Calculated properties

Nb4C5 (space group I4/m); PBE; cell volume per atom 12.1 Å³/atom